Within r²SCAN+rVV10, the reaction RuCp2 → C10H9Ru* + H* (by C-H scission; RuCp2 = bis(cyclopentadienyl)ruthenium) at a full inhibitor layer of bis(dimethylamino)dimethylsilane (bound by SiMe2(NMe2)2 → SiC6H17N2* + ½ H2; 1.9 per nm²) on Ru(0001) (clean surface) (surface cell area 1.57 nm²) (remark: not checked against measurements; an unconfirmed saddle; the inhibitors move aside, over an unknown barrier) is found to have a TS energy relative to separated reactants of 0.59 eV, an activation energy Ea referenced to the adsorbed state of 1.37 eV and a ΔETS, inhibited minus uninhibited surface, each at its best site of 2.67 eV.

gas-phase Ge(OAc)2 fragmentation yielding Ge(OAc) and OAc was studied in B2GP-PLYP-D3(BJ)//ωB97X-D3(BJ) (remark: not checked against measurements), where its bond dissociation energy at 0 K equals 4.16 eV.

the gas-phase dissociation GaHFCl⁺ → GaHCl⁺ + F was studied in ωB97M-V//ωB97X-D3(BJ) (remark: not checked against measurements), where its energy change on dissociation at 0 K equals 1.47 eV.

Within HISS, interstitial hydrogen near the Si3N4/Si(001) heterointerface (0.5 Å into the Si from interface 1, bonded to 1 N at charge +1, bonded to 1 Si at charge -1, Fermi level at the VBM of Si, against H2 molecules) (remark: one site in one model; its depth differs with its charge; not checked against measurements) is found to have an E_form(q = +1) of -0.58 eV and an E_form(q = -1) of 1.68 eV.

Within RPBE, the Ti-site vacancy at the Si/Ti-terminated surface of the FeB-type TiSi(110) slab (ideal, unreconstructed surface) (remark: not checked against measurements; uses lower magnetic states in which it wasn't relaxed; another, rearranged cut of this plane is lower; this ideal face wouldn't be stable in equilibrium) is found to have a 300 °C effective formation energy referred to the bulk crystal at stoichiometry of 0.29 eV.

An O atom (bonded to O and Al of the surface) of adsorbed atomic O on clean amorphous Al2O3 (coverage = 0.90/nm2) was studied in r²SCAN ΔSCF on r²SCAN+rVV10 geometries (remark: one small patch, and a learned potential made the glass), where its O 1s XPS shift due to initial-state effects, measured from the substrate's own peak equals 0.38 eV.

AlH3 adsorbed on Al/Rh-terminated RhAl(110) was studied in detailed balance with unit sticking on r²SCAN+rVV10//rev-vdW-DF2 (remark: the same calculation in rev-vdW-DF2 missed its lab check on binding energies), where its log10 of the desorption rate constant in s⁻¹ at 200 °C equals -23.3, its log10 of the desorption rate constant in s⁻¹ at 300 °C equals -16.6 and its log10 of the desorption rate constant in s⁻¹ at 400 °C equals -11.9.

Within r²SCAN, S at the Σ5 [001] symmetric tilt grain boundary with (210) boundary plane in fcc Cu (substitutional (Cu replaced), solute loading 1.17 atoms per nm²) is found to have a shortest S-Cu contact of 2.22 angstrom, a Bader charge of the S solute of -0.81 e and a dilation normal to the GB plane relative to the clean GB of 0.03 angstrom.

The reaction O-H* + Ru(tmm)(CO)3 → O-Ru(CO)3(tmm·H)* (Ru(tmm)(CO)3 = tricarbonyl(trimethylenemethane)ruthenium) at a full inhibitor layer of butylphosphonic acid (bound by BuPO3H2 + OH* → PC4H10O3* + H2O; 5.6 per nm²), less one molecule per cell, on model native oxide of Cu: Cu2O(100), bridging OH coverage 5.6 per nm² (supercell area 1.43 nm², p_gas = 10 Pa) was studied in transition-state theory on r²SCAN+rVV10 (remark: not checked against measurements; from a constrained structure, not a true saddle; the reference layer relaxed to a lower form; with estimated vibrations), where its log10(ν / s⁻¹) of the reaction out of the adsorbed state at 250 °C equals 12.9 and its log10 of the rate constant from the adsorbed state in s⁻¹ at 250 °C equals -35.1.

Within ωB97M-V/C-PCM//B3LYP-D4, the aqueous cleavage of the Sn-O bond of Sn(OH)3-OIn(OH)2(H2O) (a cluster model of an oxide of In, Ga, Zn or Sn, such as IGZO or ITO) by water (hydrolysis in pure H₂O, 3 explicit waters in addition to the reactants) (remark: this method missed its lab check; the change with temperature is unreliable; the metal has fewer neighbors than in many solids, so may react far more easily than its film; the metal may hold too few waters; ωB97M-V's barriers on metals are below measured ones; forms with a further bridge, which can be much lower, were left out) is found to have a log10(k_Eyring/s⁻¹) per bond at 80 °C in pure water of 4.3 and a log10(k_Eyring/s⁻¹) per bond at 160 °C in pure water of 5.7.

the gas-phase dissociative electron attachment e⁻ + BMeCl2 → BCl2 + CH3⁻ was studied in CCSD(T)//ωB97X-D3(BJ) (remark: not checked against measurements), where its thermochemical onset at 0 K equals 4.44 eV.

Within PBEsol at r²SCAN's lattice, the platinum–fluorine complex (Pt_Si–F_i) in elemental silicon (charge state +1, Cs symmetry, close to C3v) (remark: further local modes may be missing) is found to have a F–Si bond length at the defect (64-site supercell, single k-point) of 1.641 angstrom.

the gas-phase oxidative addition Ru(Me-amd)2(CO) + H2O → RuH(Me-amd)2(OH)(CO) (Me-amd: N,N'-dimethylacetamidinate) was studied in transition-state theory with Eckart tunneling on ωB97M-V//ωB97X-D3(BJ) (remark: this method missed its lab check on rates; part of the path wasn't followed, so the barrier may be higher; may be far slower at low pressure), where its high-pressure-limit log₁₀(reaction efficiency per collision) at 100 °C equals -17.4, its high-pressure-limit log₁₀(reaction efficiency per collision) at 200 °C equals -14.7, its high-pressure-limit log₁₀(reaction efficiency per collision) at 300 °C equals -13.0 and its high-pressure-limit log₁₀(reaction efficiency per collision) at 400 °C equals -11.7.

the Ruddlesden–Popper (RP) compound Ca3Ti2O7 ((001) film at 0% biaxial strain, space group Cmc21, the ideal Ruddlesden-Popper cell's axes a ≤ b, single domain at 0 K and fixed strain) was studied in DFT-LDA (remark: the same calculation in r2SCAN+rVV10 missed its lab check; the cell is polar, so this may be a frozen ferroelectric's response), where its large-signal εr (E ⊥ film plane, ±1 MV/cm) equals 24.8, its out-of-plane ΔP at 1 MV/cm equals 2.11 μC/cm2 and its energy density ∫E dP on charging to 1 MV/cm along the surface normal equals 1.05 J/cm³.

SiH3F(ads) → SiH2F(ads) + H(ads) on Si-terminated IrSi(011) (axes b < a < c) was studied in r²SCAN+rVV10//rev-vdW-DF2 (remark: not checked against measurements), where its ΔEr (each adsorbed species calculated separately) equals -2.00 eV.

Within r²SCAN + T-matrix and Boltzmann transport, a fluorine atom occupying an oxygen lattice site (FO) in zinc monoxide (q = +1, defect density 1×10²⁰ cm⁻³, without phonon-carrier scattering) (remark: this method missed its lab check on dopants that give free carriers; the defect's scattering is probably a little low; the longest shear waves are probably too slow) is found to have an avg. phonon-defect relaxation rate 1/τ_def (f = 0.5 THz) of 0.0070 ns⁻¹ and an avg. phonon-defect relaxation rate 1/τ_def (f = 1 THz) of 0.11 ns⁻¹.

The reaction Si-Si + H2 → Si-H + H-Si of one molecule with one Si-Si bond in a-Si:H with 10 at.% H (H12Si108 model) (attack on Si bonded to 4 Si at one representative 2.36 Å bond, displacing Si bonded to 4 Si at 88°, 102° and 111° to the breaking bond) was studied in PBE0-D3(BJ) on r²SCAN+rVV10 geometries (remark: barely checked against measurements; a learned potential made the glass; other bonds change too; some cells of the glass have a lower form; probably about 0.2 eV too low, to judge by coupled cluster on molecules), where its transition-state energy relative to the gas-phase molecule and pristine glass equals 1.91 eV.

Li4La3Ge4 (#71) (r2SCAN-relaxed structure, a < b < c) was studied in GGA-PBEsol, where its Sharvin conductance per unit area through the (111) plane equals 0.243 ×10¹⁵ S/m².

the elementary step H2O* → OH* + H* on the Si termination of CoSi2(111) at 10.8 nm⁻² O precoverage (supercell area of 1.12 nm²) was studied in harmonic transition-state theory on RPBE//rev-vdW-DF2 (remark: the layer has a lower arrangement that the search missed; the barrier may be too high, as the path starts above the reactants' lowest state; the surface itself rearranges; counts from the reactant's rearranged layer; the top may be too high, as its layer is in a higher form than the reactant's; may include a further rebuilding of the surface; may be too fast, as any rise to the separated fragments isn't counted), where its log10 of the probability of reaction per impinging gas molecule at 300 °C, provided the layer does not block it equals -14.4.

Within r²SCAN, strontium titanium oxide (#221) (cubic perovskite structure, in tension along [110], other stresses relaxed) (remark: in r2SCAN the structure is unstable, or nearly so, even before it's strained; run without spin, though a magnetic state lies lower at the highest stress) is found to have a volumetric strain at a tensile strain of 45% of 36.6 %, a volumetric strain at a tensile strain of 47.5% of 38.6 % and a volumetric strain at a tensile strain of 50% of 40.5 %.

Within HSE06 on r²SCAN geometries, In on Ga's site at the threading screw (c-type) dislocation in GaN (P63mc) (Burgers vector [0001], line along [0001], lowest core structure found, one defect per 10.4 Å of line) (remark: the same calculation in r2SCAN missed its lab check in Si) is found to have a defect–dislocation binding energy for q = 0, positive for attraction of 0.65 eV.

Within PBE0-D3(BJ)//ωB97X-D3(BJ), gaseous InMe2(dmae) (name: (2-dimethylaminoethoxo)dimethylindium) (remark: not checked against measurements; the ion is at best metastable) is found to have a vertical electron detachment energy of the rearranged anion of 1.54 eV.

anatase TiO2 with 1 Sc for Ti and 1 interstitial H in 8 formula units (lowest arrangement found, stress-free) was studied in GGA-PBEsol (remark: the same calculation in r2SCAN+rVV10 missed its lab check; these methods wrongly put other TiO2 phases below rutile), where its energy relative to rutile equals -31.8 meV per formula unit.

the CH2CHCHCH2* + O* → CH2CHCCH2* + OH* step on the (211) surface of Rh was studied in harmonic transition-state theory on RPBE//rev-vdW-DF2, where its log10 of the forward rate constant in s⁻¹ at 200 °C, per site at unit coverages equals -9.7, its log10 of the forward rate constant in s⁻¹ at 300 °C, per site at unit coverages equals -5.9, its log10 of the forward rate constant in s⁻¹ at 400 °C, per site at unit coverages equals -3.2 and its base-10 logarithm of the per-site reverse rate constant in s⁻¹ at 300 °C and unit coverages equals 0.8.